DFT results

CrRhP in P-62m, no. 189 / r2SCAN / E_form: -0.67 eV/atom
W2S5 in C2/c, no. 15 / r²SCAN+rVV10 / E_form: -0.43 eV/atom
Fe2MoO6 in C222, no. 21 / r²SCAN+U / E_form: -1.69 eV/atom
TaSiO4 in P1, no. 1 / r2SCAN / E_form: -2.91 eV/atom
W2Mn21B6 in I4mm, no. 107 / r2SCAN / E_form: -0.15 eV/atom
boron subarsenide (B6As) / r²SCAN+rVV10 / E_form: -0.21 eV/atom
TaSe3 in P2_1/m, no. 11, no spin / r²SCAN+rVV10 / E_form: -0.76 eV/atom
Ca5In2P6 in Pbam, no. 55 / r2SCAN / E_form: -1.09 eV/atom
Sn2RuSe6 in R-3, no. 148 / r²SCAN+rVV10 / E_form: -0.26 eV/atom
Sr2YSnN3 in P4_2/mcm, no. 132 / r2SCAN / E_form: -0.94 eV/atom
Ba2NbMoO6 in I4_1/amd, no. 141 / r2SCAN / E_form: -2.92 eV/atom
K2NaNi3O6 in P-1, no. 2 / r2SCAN / E_form: -1.32 eV/atom
Y2BC2H in Pnma, no. 62 / r2SCAN / E_form: -0.56 eV/atom
Co2Ni3In in R3m, no. 160 / r2SCAN / E_form: 0.13 eV/atom
Ni2IrO5 in P-1 / HSE06 / E_form: -0.95 eV/atom
InIrO in P-3, no. 147 / r2SCAN / E_form: -0.97 eV/atom